crystal; symmetry; system; theory; result
Mo5Ni2; C2/m; at 9 GPa; HISS; computed band gap 0.00 eV
orthorhombic Zr2Li3Ga; No. 69; -; MACE-MPA-0 (machine-learned potential); lowest zone-center optical phonon frequency (negative if imaginary) 58.83 cm^-1